Calculations on Al2Te5 (space group I4/m, #87) (temperature: 300, bands: hse06, carriers: electrons, doping: 19) with strained cells' levels (r²SCAN, without spin-orbit coupling) yield an electron deformation potential of 2.7 eV.

With strained cells' levels (r²SCAN, without spin-orbit coupling), we obtain for SrO2 (space group Cmce, #64) (temperature: 600, bands: hse06, carriers: electrons, doping: 21) an electron deformation potential of 1.8 eV.

With strained cells' levels (r²SCAN, without spin-orbit coupling), we obtain for SbAsTe3 (space group C2/m, #12) (temperature: 600, bands: hse06, carriers: electrons, doping: 19) an electron deformation potential of 2.4 eV.

With strained cells' levels (r²SCAN, without spin-orbit coupling), we obtain for Rh7As5Se11 (space group R3, #146) (temperature: 600, bands: hse06, carriers: electrons, doping: 19) an electron deformation potential of 3.2 eV.

Calculations on Tl4Si2Te5Se (space group P2_1, #4) (temperature: 600, bands: hse06, carriers: electrons, doping: 19) with strained cells' levels (r²SCAN, without spin-orbit coupling) yield an electron deformation potential of 0.4 eV.

Calculations on BaSrBiI (space group R3m, #160) (temperature: 900, bands: hse06, carriers: electrons, doping: 19) with strained cells' levels (r²SCAN, without spin-orbit coupling) yield an electron deformation potential of 3.1 eV.

With strained cells' levels (r²SCAN, without spin-orbit coupling), we obtain for scheelite-type PbMoO4 (temperature: 900, bands: hse06, carriers: electrons, doping: 19) an electron deformation potential of 0.5 eV.

Calculations on SrPb4Se5 (space group P4/mmm, #123) with strained cells' levels (r²SCAN, without spin-orbit coupling) yield an electron deformation potential of 1.9 eV.

With strained cells' levels (r²SCAN, without spin-orbit coupling), we obtain for HgZnSnTe4 (space group P-421m) (temperature: 600, bands: hse06, carriers: electrons, doping: 19) an electron deformation potential of 1.2 eV.

Calculations on In2Al2SnTe4 (space group C2, #5) (temperature: 600, bands: hse06, carriers: electrons, doping: 19) with strained cells' levels (r²SCAN, without spin-orbit coupling) yield an electron deformation potential of 2.1 eV.

With strained cells' levels (r²SCAN, without spin-orbit coupling), we obtain for HgAs2 (space group P4_12_12, #92) (temperature: 600, bands: hse06, carriers: electrons, doping: 19) an electron deformation potential of 3.6 eV.

Calculations on Rb2InGaTe4 (space group I-42m, #121) (temperature: 600, bands: hse06, carriers: electrons, doping: 19) with strained cells' levels (r²SCAN, without spin-orbit coupling) yield an electron deformation potential of 1.5 eV.

Calculations on Sn3TeSe2 (space group P2_1/c, #14) (temperature: 600, bands: hse06, carriers: electrons, doping: 19) with strained cells' levels (r²SCAN, without spin-orbit coupling) yield an electron deformation potential of 4.3 eV.

Calculations on LuCuZnAs2 (space group P3m1, #156) (temperature: 900, bands: hse06, carriers: electrons, doping: 19) with strained cells' levels (r²SCAN, without spin-orbit coupling) yield an electron deformation potential of 2.3 eV.

With strained cells' levels (r²SCAN, without spin-orbit coupling), we obtain for CdZnAs2P2 (space group C2221) (temperature: 600, bands: hse06, carriers: electrons, doping: 19) an electron deformation potential of 4.1 eV.

Calculations on Na2GaAlSn4 (space group P2_1, #4) (temperature: 900, bands: hse06, carriers: electrons, doping: 19) with strained cells' levels (r²SCAN, without spin-orbit coupling) yield an electron deformation potential of 0.9 eV.

Calculations on CdZn3Sb8 (space group P2_1, #4) (temperature: 600, bands: hse06, carriers: electrons, doping: 19) with strained cells' levels (r²SCAN, without spin-orbit coupling) yield an electron deformation potential of 1.6 eV.

Calculations on MgCd2ZnO4 (space group Imma, #74) with strained cells' levels (r²SCAN, without spin-orbit coupling) yield an electron deformation potential of 4.5 eV.

With strained cells' levels (r²SCAN, without spin-orbit coupling), we obtain for SrPt4As6 (space group R-3) (temperature: 600, bands: hse06, carriers: electrons, doping: 19) an electron deformation potential of 3.3 eV.

With strained cells' levels (r²SCAN, without spin-orbit coupling), we obtain for ZnSb2 (space group P41212) (temperature: 900, bands: hse06, carriers: electrons, doping: 19) an electron deformation potential of 1.7 eV.

With strained cells' levels (r²SCAN, without spin-orbit coupling), we obtain for HgSe4 (space group P3_121, #152) (temperature: 600, bands: hse06, carriers: electrons, doping: 19) an electron deformation potential of 0.9 eV.

Calculations on Sn2TeSe (space group P2_1, #4) (temperature: 600, bands: hse06, carriers: electrons, doping: 19) with strained cells' levels (r²SCAN, without spin-orbit coupling) yield an electron deformation potential of 4.8 eV.

With strained cells' levels (r²SCAN, without spin-orbit coupling), we obtain for BiS2 (space group C2/m, #12) an electron deformation potential of 2.9 eV.

With strained cells' levels (r²SCAN, without spin-orbit coupling), we obtain for Ag2PdO3 (space group P6_3cm, #185) an electron deformation potential of 2.9 eV.

Calculations on LaNiBi (space group F-43m, #216) (temperature: 900, bands: hse06, carriers: electrons, doping: 19) with strained cells' levels (r²SCAN, without spin-orbit coupling) yield an electron deformation potential of 0.9 eV.

Calculations on ScSiTe3 (space group R-3) (temperature: 600, bands: hse06, carriers: electrons, doping: 19) with strained cells' levels (r²SCAN, without spin-orbit coupling) yield an electron deformation potential of 1.0 eV.

With strained cells' levels (r²SCAN, without spin-orbit coupling), we obtain for Mg3HgSe4 (space group P-43m, #215) an electron deformation potential of 2.3 eV.

Calculations on Na2InAlGe4 (space group Cc, #9) (temperature: 900, bands: hse06, carriers: electrons, doping: 19) with strained cells' levels (r²SCAN, without spin-orbit coupling) yield an electron deformation potential of 1.1 eV.

With strained cells' levels (r²SCAN, without spin-orbit coupling), we obtain for CsGe7P15 (space group R3m, #160) (temperature: 900, bands: hse06, carriers: electrons, doping: 19) an electron deformation potential of 1.5 eV.

Calculations on MgHg3As16 (space group P-1, #2) with strained cells' levels (r²SCAN, without spin-orbit coupling) yield an electron deformation potential of 1.4 eV.

With strained cells' levels (r²SCAN, without spin-orbit coupling), we obtain for PtI2 (space group R-3, #148) an electron deformation potential of 0.5 eV.

With strained cells' levels (r²SCAN, without spin-orbit coupling), we obtain for Cs2NaSn3Sb3 (space group P3m1) (temperature: 600, bands: hse06, carriers: electrons, doping: 19) an electron deformation potential of 1.8 eV.